compound & system & functional & coherence fraction κ$_{C}$/κ$_{L}$ at 300 K (MLIP, BTE) [%] & four-phonon scattering fraction for heat-carrying phonons at 300 K (BTE, MLIP) [%] & MLIP-BTE mean free path Λ$_{50}$ at 50% thermal conductivity accumulation at 300 K [nm] & average lattice thermal conductivity at 300 K for a grain size of 20 nm (BTE, machine-learning potential) [W/(m K)] \\
\hline
monoclinic zirconia & temperature: 300, grain: 20 & Boltzmann equation in PET-MAD, on a structure that the potential relaxed and DFT didn't & 5 & 4 & 21.3 & 5.17 \\